[a learned potential, on slabs that it relaxed and DFT didn't] LiZnGa [Pnma]: mean surface energy γ of the equilibrium morphology (slabs relaxed by ML force field, not by DFT) = 0.90 J/m^2, fractional contribution of the dominant facet family to the Wulff surface area, using MLFF-relaxed rather than DFT-relaxed slabs = 19 %, flatness of the Wulff polyhedron based on surface slabs relaxed only with a machine-learned force field = 1.27, equilibrium morphology elongation (slabs optimised with an ML potential, not with DFT) = 1.06, sphericity Ψ of the Wulff construction from slabs optimized with a machine-learned interatomic potential and not with DFT = 0.95
[a learned potential, on slabs that it relaxed and DFT didn't] MgZr₂CF₄ [P3̄m1]: mean surface energy γ of the equilibrium morphology (slabs relaxed by ML force field, not by DFT) = 0.27 J/m^2, fractional contribution of the dominant facet family to the Wulff surface area, using MLFF-relaxed rather than DFT-relaxed slabs = 85 %, flatness of the Wulff polyhedron based on surface slabs relaxed only with a machine-learned force field = 11.54, equilibrium morphology elongation (slabs optimised with an ML potential, not with DFT) = 1, sphericity Ψ of the Wulff construction from slabs optimized with a machine-learned interatomic potential and not with DFT = 0.40